Computed values

compound  symmetry  method  result
TiRh4Zn3  P4/mmm, no. 123  DFT (r2SCAN)  formation energy -0.68 eV per atom
KTi5S8  C2/m, no. 12  DFT (r2SCAN)  states at the Fermi level per eV per atom of its element (Ti 3d) 0.83; states at the Fermi level per eV per atom of its element (S 3p) 0.064
CePaMoO6  P-31c, no. 163  r2SCAN+U shifted to the HSE06 gap  refractive index at long wavelengths 2.53; electronic permittivity 6.42; refractive index at 589 nm 1.37; birefringence at long wavelengths 0.073; birefringence at 589 nm 0.384; onset of direct absorption at 1 per μm 1.48 eV
LaRh2B2  I4/mmm  DFT (r2SCAN)  field gradient Vzz (La) -20.2 ×10²¹ V/m²; field gradient's asymmetry (La) 0.00; quadrupole coupling size (La) 101 MHz; highest NQR line (La) 21.6 MHz; field gradient Vzz (Rh) 8.15 ×10²¹ V/m²; field gradient's asymmetry (Rh) 0.00